DFT results

## gas-phase dissociative ionization e⁻ + ZnEt2 → ZnEt + C2H5⁺ + 2 e⁻
ωB97M-V//ωB97X-D3(BJ) results
remark: not checked against measurements
thermochemical threshold energy at 0 K: 10.80 eV

## the gas-phase dissociative electron attachment e⁻ + Ni(CO)2(py) → Ni(CO)(py)⁻ + CO, py: pyridine
PBE0-D3(BJ)//ωB97X-D3(BJ) results
remark: not checked against measurements; the double hybrid and the other functionals disagree
thermochemical threshold energy at 0 K: 0.58 eV

## the gas-phase ion-pair formation e⁻ + ZnCl → Zn⁺ + Cl⁻ + e⁻
CCSD(T)//ωB97X-D3(BJ) results
remark: not checked against measurements
thermochemical threshold energy at 0 K: 7.96 eV

## gas-phase ionizing electron–C2F5CH2OH collision yielding F + CF3CFCH2OH⁺ + 2e with the ion in a rearranged structure, parent molecule: 2,2,3,3,3-pentafluoro-1-propanol
r2SCAN-D4//ωB97X-D3(BJ) results
thermochemical threshold energy at 0 K: 13.25 eV

## the gas-phase dissociative electron attachment e⁻ + CFBr2 → CFBr + Br⁻
r2SCAN-D4//ωB97X-D3(BJ) results
remark: not checked against measurements
thermochemical threshold energy at 0 K: -1.13 eV

## free-electron capture by gas-phase HOCH2CH2OH with loss of neutral CH2OH to form CH2OH⁻, parent molecule: ethylene glycol
PBE0-D3(BJ)//ωB97X-D3(BJ) results
remark: not checked against measurements
thermochemical threshold energy at 0 K: 3.84 eV

## H⁻ production by DEA to gas-phase SnH2(C2H4) with SnH(C2H4) as the neutral fragment
CCSD(T)//ωB97X-D3(BJ) results
remark: not checked against measurements
thermochemical threshold energy at 0 K: 1.89 eV

## gas-phase dissociative ionization e⁻ + SeH(iPr) → SeH + iPr⁺ + 2 e⁻
r2SCAN-D4//ωB97X-D3(BJ) results
remark: not checked against measurements
thermochemical threshold energy at 0 K: 9.78 eV

## gas-phase dissociative ionization e⁻ + MgH(iPr) → MgH + iPr⁺ + 2 e⁻
B2GP-PLYP-D3(BJ)//ωB97X-D3(BJ) results
remark: not checked against measurements
thermochemical threshold energy at 0 K: 9.46 eV

## SiF3⁻ formation through loss of neutral OCH2CF3 in DEA to gaseous SiF3(OCH2CF3)
ωB97M-V//ωB97X-D3(BJ) results
remark: not checked against measurements
thermochemical threshold energy at 0 K: 2.85 eV

## the gas-phase dissociative electron attachment e⁻ + ZrH2F2 → ZrH2F + F⁻
ωB97M-V//ωB97X-D3(BJ) results
remark: not checked against measurements
thermochemical threshold energy at 0 K: 3.57 eV

## Ir(PF3)⁻ formation through loss of neutral CO in DEA to gaseous Ir(CO)(PF3)
r2SCAN-D4//ωB97X-D3(BJ) results
remark: not checked against measurements; includes a large, rough spin-orbit shift; a ground state's spin is unsure
thermochemical threshold energy at 0 K: 1.02 eV

## gas-phase dissociative electron attachment e⁻ + Zn(allyl)2 → Zn(allyl) + allyl⁻
CCSD(T)//ωB97X-D3(BJ) results
remark: not checked against measurements
thermochemical threshold energy at 0 K: 2.03 eV

## the gas-phase dissociative ionization e⁻ + AlF3(CO) → AlF2(CO)⁺ + F + 2 e⁻
r2SCAN-D4//ωB97X-D3(BJ) results
remark: not checked against measurements
thermochemical threshold energy at 0 K: 14.23 eV

## gas-phase EI fragmentation pathway Rh(O)H + e⁻ → RhH + O⁺ + 2e⁻
ωB97M-V//ωB97X-D3(BJ) results
remark: not checked against measurements
thermochemical threshold energy at 0 K: 17.30 eV

## electron-attachment-induced fragmentation of vapor-phase NbI2 into NbI⁻ and neutral I
PBE0-D3(BJ)//ωB97X-D3(BJ) results
remark: not checked against measurements; a ground state's spin is unsure
thermochemical threshold energy at 0 K: 2.14 eV

## the gas-phase dissociative electron attachment e⁻ + BH(OtBu) → BH⁻ + OtBu
B2GP-PLYP-D3(BJ)//ωB97X-D3(BJ) results
remark: not checked against measurements
thermochemical threshold energy at 0 K: 5.15 eV

## gas-phase dissociative electron attachment e⁻ + Co(MeCp)(CO)2 → Co(CO)2⁻ + MeCp
ωB97M-V//ωB97X-D3(BJ) results
remark: not checked against measurements; the double hybrid and the other functionals disagree; a ground state's spin is unsure; spin-contaminated
thermochemical threshold energy at 0 K: 2.62 eV

## the gas-phase ion-pair formation e⁻ + GaH(OiPr) → GaH⁻ + OiPr⁺ (rearranged) + e⁻
B2GP-PLYP-D3(BJ)//ωB97X-D3(BJ) results
remark: not checked against measurements
thermochemical threshold energy at 0 K: 8.03 eV

## gas-phase SH⁺ formation via e⁻ + Sb(SH)3 → Sb(SH)2 + SH⁺ + 2e⁻
PBE0-D3(BJ)//ωB97X-D3(BJ) results
remark: not checked against measurements
thermochemical threshold energy at 0 K: 12.90 eV

## gas-phase dissociative electron attachment e⁻ + MoCl4(NMe2) → MoCl4 + NMe2⁻
PBE0-D3(BJ)//ωB97X-D3(BJ) results
remark: not checked against measurements
thermochemical threshold energy at 0 K: 1.32 eV

## H⁻ production by DEA to gas-phase CH2(SiH3)2 with SiH3CH2SiH2 as the neutral fragment, parent molecule: 1,3-disilapropane
CCSD(T)//ωB97X-D3(BJ) results
remark: not checked against measurements
thermochemical threshold energy at 0 K: 3.18 eV

## electron-impact polar dissociation of Mo(CO) gas to Mo⁻ + CO⁺
B2GP-PLYP-D3(BJ)//ωB97X-D3(BJ) results
remark: not checked against measurements
thermochemical threshold energy at 0 K: 13.89 eV

## gas-phase CO⁺ formation via e⁻ + Cu(CO)3 → Cu(CO)2 + CO⁺ + 2e⁻
PBE0-D3(BJ)//ωB97X-D3(BJ) results
remark: not checked against measurements
thermochemical threshold energy at 0 K: 14.96 eV

## gas-phase dissociative electron attachment e⁻ + HfCp2(OMe) → HfCp2 + OCH3⁻
B2GP-PLYP-D3(BJ)//ωB97X-D3(BJ) results
remark: not checked against measurements; a ground state's spin is unsure
thermochemical threshold energy at 0 K: 3.65 eV

## gas-phase dissociative electron attachment e⁻ + GeCl2(NHMe2) → GeCl2⁻ + HNMe2
B2GP-PLYP-D3(BJ)//ωB97X-D3(BJ) results
remark: not checked against measurements
thermochemical threshold energy at 0 K: -0.21 eV

## the gas-phase dissociative ionization e⁻ + SbH2Me → SbH2⁺ + CH3 + 2 e⁻
r2SCAN-D4//ωB97X-D3(BJ) results
remark: not checked against measurements
thermochemical threshold energy at 0 K: 11.05 eV

## the gas-phase dissociative electron attachment e⁻ + C2H5 → CH3CH⁻ + H, parent molecule: ethyl radical
B2GP-PLYP-D3(BJ)//ωB97X-D3(BJ) results
remark: not checked against measurements
thermochemical threshold energy at 0 K: 4.27 eV

## O⁻ production by DEA to gas-phase BO(OH) with B(OH) as the neutral fragment
CCSD(T)//ωB97X-D3(BJ) results
remark: not checked against measurements
thermochemical threshold energy at 0 K: 6.18 eV

## gas-phase dissociative ionization e⁻ + W(NtBu)2(NMe2)2 → W(NtBu)2(NMe2) + NMe2⁺ + 2 e⁻
ωB97M-V//ωB97X-D3(BJ) results
remark: not checked against measurements; a ground state's spin is unsure; the ion is taken intact, though it has a lower isomer
thermochemical threshold energy at 0 K: 12.44 eV

## the gas-phase dissociative ionization e⁻ + GeH3Ph → GeH3⁺ + Ph + 2 e⁻
CCSD(T)//ωB97X-D3(BJ) results
remark: not checked against measurements
thermochemical threshold energy at 0 K: 11.75 eV

## gas-phase dissociative ionization e⁻ + SiHMe3 → SiHMe2 + CH3⁺ + 2 e⁻
r2SCAN-D4//ωB97X-D3(BJ) results
remark: not checked against measurements
thermochemical threshold energy at 0 K: 13.72 eV